[DFT (LDA)] C54 titanium disilicide in Fddd, no. 70: D(E) averaged from about 0.2 eV below to about 0.2 eV above EF = 0.364 states/eV per atom